{"compound": "Mg2Zn3O5", "space_group": "Cm", "method": "BEEF-vdW", "electron effective mass [m0]": 0.26}
{"compound": "2H-aluminum monophosphide", "system": "-1% biaxial strain in the (0001) plane", "method": "DSH", "computed E_g [eV]": 2.8, "experimental value": "unstrained AlP (cubic, F-43m): band gap = 2.42 eV"}
{"compound": "ZrMn3CoCu", "space_group": "#160", "method": "SevenNet-l3i5 (machine-learned potential)", "S-wave velocity of the polycrystalline material [km/s]": 2.259, "Debye temperature Θ_D from the average sound velocity [K]": 323.8}
{"compound": "Ba2SH2", "space_group": "P-3m1", "system": "at 3 GPa", "method": "DFT-HSE06", "computed E_g [eV]": 3.0}
{"compound": "SrMnAs", "space_group": "#129", "method": "r2SCAN+D3(BJ)", "remark": "not the ground state; doubtful: it relaxed to a cell whose proportions differ from the given one's by over 8%", "bulk modulus K [GPa]": 25}
{"compound": "ilmenite-type zinc tin trioxide", "method": "r2SCAN+D3(BJ)-ATM", "formation enthalpy [eV/atom]": -1.8}
{"compound": "NbNi4Ga", "space_group": "#12", "method": "DFT-PBEsol", "DOS within ~0.2 eV of E_F [states/eV per atom]": 0.655, "Hill-averaged shear modulus G_H [GPa]": 67.36, "Young's modulus (Voigt–Reuss–Hill average) [GPa]": 182.2, "Voigt-Reuss-Hill Poisson ratio ν_VRH": 0.352, "longitudinal wave speed c_L in a polycrystal [km/s]": 5.682, "S-wave velocity of the polycrystalline material [km/s]": 2.716}
{"compound": "GaAl3PN3", "space_group": "#6", "method": "PET-OMAD-S (machine-learned potential)", "formation enthalpy [eV/atom]": -0.9}
{"compound": "Pb2CaMoO6", "space_group": "#12", "method": "DFT-PBEsol", "bulk modulus K [GPa]": 107}
{"compound": "ZrTi2Ag", "space_group": "#123", "method": "DFT-r2SCAN", "DOS within ~0.2 eV of E_F [states/eV per atom]": 0.920, "Fermi velocity averaged over the Fermi surface [10⁵ m/s]": 2.287, "isotropically averaged Drude plasma energy [eV]": 3.035, "in-plane Drude plasma frequency [eV]": 3.162, "ħω_p,c [eV]": 2.763, "direction-averaged resistivity scaling figure of merit (ρ_0λ) [10⁻¹⁶ Ω m²]": 16.30}
{"compound": "CuNi4Zn5", "space_group": "P4/mmm", "method": "DFT-r2SCAN", "density [g/cm^3]": 8.840, "average distance from each atom to its closest neighbor [Å]": 2.491, "unit-cell parameter a [Å]": 2.688, "unit-cell parameter c [Å]": 16.26, "⟨d⟩ from the Cu site to its 8 NNs [Å]": 2.570}
{"compound": "TiRh7", "space_group": "Fm-3m", "method": "MACE-MPA-0 (machine-learned potential)", "remark": "without LO-TO splitting", "maximum zone-center phonon frequency (no LO-TO splitting) [cm^-1]": 246}